DFT results

At the r²SCAN level, monoclinic MgMnO2 [P21/m, monoclinic] shows a conduction-band effective mass of 0.36 m_e.
At the HSE06 level, powellite (calcium molybdate) (+4.5% shear, axes [110] and [001]) shows a conduction-band effective mass of 2.38 m_e.
At the HSE06 level, monoclinic ordered Cd0.5Hg0.5S [P21/m, monoclinic] shows a conduction-band effective mass of 0.20 m_e.
At the GFN1-xTB (tight binding) level, monoclinic AsB4P2Sb [Pm, monoclinic] shows a conduction-band effective mass of 0.53 m_e.
According to HSE06, rhombohedral LuOSi [R-3m, rhombohedral] (remark: doubtful) has a conduction-band effective mass of 0.84 m_e.
According to PBEsol, monoclinic LuSe4Ta [P2/c, monoclinic] (+3.6% shear, axes [001] and [010]) has a conduction-band effective mass of 1.30 m_e.
According to r²SCAN, monoclinic Ag3P11 [Cm, monoclinic] (P = 3 GPa) has a conduction-band effective mass of 0.48 m_e.
At the rVV10 level, triclinic C6H11NSe5 [P1, triclinic] (P = 8 GPa) shows a conduction-band effective mass of 1.08 m_e.
According to r²SCAN+D3(BJ)+SOC, C28H10F8S4 [P21/c] has a conduction-band effective mass of 4.03 m_e.
According to rVV10, C15H7Cl2N4O2 [P21/c] (remark: doubtful: the gap is so narrow that the bands may be inverted) has a conduction-band effective mass of 0.91 m_e.
At the TASK level, rhombohedral AsAu3H3La3Sb2 [R3, rhombohedral] shows a conduction-band effective mass of 0.53 m_e.
According to HLE17, rhombohedral AsCs3CuRb2Sb [R3m, rhombohedral] has a conduction-band effective mass of 0.24 m_e.
At the HSE06+D3(BJ) level, C6H12N2S4 [P-1] (at 2 GPa) (remark: doubtful) shows a conduction-band effective mass of 0.56 m_e.
According to r²SCAN, rhombohedral ordered Na0.5Li0.5CaBr3 [R3, rhombohedral] has a conduction-band effective mass of 0.35 m_e.
At the revTPSS level, trigonal Cs2O6PtTe [P-3m1, trigonal] shows a conduction-band effective mass of 4.46 m_e.
At the BEEF-vdW level, hexagonal PRbZn [P-6m2, hexagonal] shows a conduction-band effective mass of 0.11 m_e.